Computed values

Sn5GeSi6C4 (space group Fmm2) | DFT (PBEsol) | ΔH_f: 0.6 eV per atom